[r2SCAN] Ga4Al2P5Sb (P3m1): volume = 22 Å³/atom
[PBEsol] Ca2Pb3O8 (C2/m, monoclinic): theoretical E_gap = 1.2 eV